DFT results

Q: What does r²SCAN+rVV10 on rev-vdW-DF2 geometries give for an ordered monolayer of the carboxylic acid C12H24O2 (R-COOH → RCOO* + ½ H2, R = undecyl) on bare RuAl(110) (remark: this kind of calculation missed its lab check; r2SCAN+rVV10's magnetism here may be an artefact)?
A: The molecular areal density of lowest energy per molecule (candidates 3.19, 3.99 and 5.32) is 5.32 molecules/nm².

Task: estimate the BEEF-vdW on rev-vdW-DF2 geometries result for an ordered monolayer of the thiol C6HF5S (R-SH → RS* + H*, R = pentafluorophenyl, H* on a surface anion) on bare (-111)-oriented monoclinic ZrO2 surface (remark: this kind of calculation missed its lab check).
Answer: more stable of the coverages 2.25 and 3.38 by energy per molecule 2.25 molecules/nm²

Task: estimate the r²SCAN+rVV10 on rev-vdW-DF2 geometries result for an ordered monolayer of the alcohol C12H26O (R-OH → RO* + H*, R = dodecyl, H* on a surface anion) on bare β-Ga2O3(010) (remark: this kind of calculation missed its lab check; at one density or more, includes a rearrangement of the surface).
Answer: molecular areal density of lowest energy per molecule (candidates 1.46, 2.91 and 4.37) 1.46 molecules/nm²

Task: estimate the optB88-vdW on rev-vdW-DF2 geometries result for an ordered monolayer of the thiol C4H10S (R-SH → RS* + ½ H2, R = butyl) on pristine Pd(111) (remark: this kind of calculation missed its lab check; r2SCAN+rVV10's magnetism here may be an artefact).
Answer: molecular areal density of lowest energy per molecule (candidates 3.81, 4.36 and 5.09) 3.81 molecules/nm²

Task: estimate the rev-vdW-DF2 result for an ordered monolayer of the amine C12H27N (R-NH2 → RNH2*, R = dodecyl) on bare Rh(111) (remark: this kind of calculation missed its lab check).
Answer: molecular areal density of lowest energy per molecule (candidates 4.02, 4.6 and 5.36) 4.02 molecules/nm²

Q: What does r²SCAN+rVV10 on rev-vdW-DF2 geometries give for an ordered monolayer of the phosphonic acid C12H27O3P (R-PO(OH)2 → RPO3H* + H*, R = dodecyl, H* on a surface anion) on bare rutile GeO2(110) (remark: this kind of calculation missed its lab check; sensitive to the slab's thickness; at one density or more, not every molecule is bonded to the surface; at one density or more, a proton has passed between the heads, so the equation gives their average form)?
A: The molecular areal density of lowest energy per molecule (candidates 2.8, 3.74 and 4.2) is 2.80 molecules/nm².

Task: estimate the rev-vdW-DF2 result for an ordered monolayer of the thiol C4H10S (R-SH → RS* + ½ H2, R = butyl) on pristine Cu(110) (remark: this kind of calculation missed its lab check; without the metal adatoms that real thiolates bind).
Answer: molecular areal density of lowest energy per molecule (candidates 3.72, 4.46 and 5.58) 4.46 molecules/nm²

Q: What does BEEF-vdW on rev-vdW-DF2 geometries give for an ordered monolayer of the sulfonic acid C4H10O3S (R-SO3H → RSO3* + ½ H2, R = butyl) on bare Ni(111) (remark: this kind of calculation missed its lab check)?
A: The molecular areal density of lowest energy per molecule (candidates 3.21, 3.85 and 4.81) is 3.21 molecules/nm².

Task: estimate the optB88-vdW on rev-vdW-DF2 geometries result for an ordered monolayer of the phosphonic acid C4H11O3P (R-PO(OH)2 → RPO3H* + ½ H2, R = butyl) on bare θ-TaN(0001), ending in Ta (remark: this kind of calculation missed its lab check; at one density or more, a head's P has sunk onto the metal, so it's no plain phosphonate; at one density or more, a proton has passed between the heads, so the equation gives their average form; at one density or more, a packing that reacted further is lower, so the layer may not last).
Answer: molecular areal density of lowest energy per molecule (candidates 3.36, 3.84 and 4.48) 3.84 molecules/nm²

Q: What does BEEF-vdW on rev-vdW-DF2 geometries give for an ordered monolayer of the phosphonic acid C4H11O3P (R-PO(OH)2 → RPO3H* + ½ H2, R = butyl) on pristine ZrN(100) (remark: this kind of calculation missed its lab check)?
A: The molecular areal density of lowest energy per molecule (candidates 3.18, 3.82 and 4.77) is 3.18 molecules/nm².

Task: estimate the BEEF-vdW on rev-vdW-DF2 geometries result for an ordered monolayer of the amine C10H6F17N (R-NH2 → RNH2*, R = 1H,1H,2H,2H-perfluorodecyl) on bare MgO(100) (remark: this kind of calculation missed its lab check).
Answer: molecular areal density of lowest energy per molecule (candidates 2.84, 3.25 and 3.79) 3.79 molecules/nm²

Task: estimate the r²SCAN+rVV10 on rev-vdW-DF2 geometries result for an ordered monolayer of the phosphonic acid C4H11O3P (R-PO(OH)2 → RPO3H* + H*, R = butyl, H* on a surface anion) on bare tetragonal SrTiO3(001), SrO-ended (remark: this kind of calculation missed its lab check; at one density or more, protons moved, so the layer isn't quite the equation's product; at one density or more, includes a rearrangement of the surface).
Answer: molecular areal density of lowest energy per molecule (candidates 2.2, 3.3 and 4.95) 2.20 molecules/nm²

Task: estimate the r²SCAN+rVV10 on rev-vdW-DF2 geometries result for an ordered monolayer of the amine C6H7N (R-NH2 → RNH2*, R = phenyl) on pristine Pt(111) (remark: this kind of calculation missed its lab check; at one density or more, not every molecule is bonded to the surface).
Answer: molecular areal density of lowest energy per molecule (candidates 3.75, 4.28 and 5) 3.75 molecules/nm²

Q: What does r²SCAN+rVV10 on rev-vdW-DF2 geometries give for an ordered monolayer of the alcohol C4H10O (R-OH → RO* + H*, R = butyl, H* on a surface anion) on pristine GaN(10-10) (remark: this kind of calculation missed its lab check)?
A: The molecular areal density of lowest energy per molecule (candidates 2.43, 3.04 and 4.06) is 3.04 molecules/nm².

Q: What does BEEF-vdW on rev-vdW-DF2 geometries give for an ordered monolayer of the sulfonic acid C12H26O3S (R-SO3H → RSO3* + H*, R = dodecyl, H* on a surface anion) on bare RuO2(110) (remark: this kind of calculation missed its lab check; r2SCAN+rVV10's magnetism here may be an artefact; at one density or more, not every molecule is bonded to the surface; at one density or more, protons moved, so the layer isn't quite the equation's product; at one density or more, without spin, though the layer may be magnetic)?
A: The molecular areal density of lowest energy per molecule (candidates 2.55, 3.4 and 5.1) is 2.55 molecules/nm².

Task: estimate the BEEF-vdW on rev-vdW-DF2 geometries result for an ordered monolayer of the amine C8H19N (R-NH2 → RNH2*, R = octyl) on pristine Al(111) (remark: this kind of calculation missed its lab check).
Answer: molecular areal density of lowest energy per molecule (candidates 3.63, 4.15 and 4.84) 3.63 molecules/nm²

Q: What does optB88-vdW on rev-vdW-DF2 geometries give for an ordered monolayer of the carboxylic acid C7H6O2 (R-COOH → RCOO* + H*, R = phenyl, H* on a surface anion) on bare (1-102)-oriented α-Al2O3 substrate (remark: this kind of calculation missed its lab check)?
A: The more stable of the coverages 2.74 and 4.11 by energy per molecule is 4.11 molecules/nm².

Task: estimate the optB88-vdW on rev-vdW-DF2 geometries result for an ordered monolayer of the carboxylic acid C7H5F9O2 (R-COOH → RCOO* + H*, R = 1H,1H,2H,2H-perfluorohexyl, H* on a surface anion) on bare rutile TiO2(110) (remark: this kind of calculation missed its lab check; sensitive to the slab's thickness; at one density or more, protons moved, so the layer isn't quite the equation's product).
Answer: molecular areal density of lowest energy per molecule (candidates 2.09, 2.61 and 3.49) 2.09 molecules/nm²